Computed values

Cr2O3 (#167) | DFT-HSE06 | high-frequency dielectric constant ε_∞: 5.25; vs measured: electronic permittivity = 6.5 (square of refractive index)